* NiAl (CsCl prototype), Σ5 (310)[001] symmetric tilt GB, Cl on Ni site, Ni-site substitution at the site of greatest compression, GB area per solute 0.78 nm²: DFT (r2SCAN) (remark: not checked against measurements; the solute relaxes over 1 Å off that site) solute binding energy relative to a substitutional site in bulk NiAl, negative if bound -0.96 eV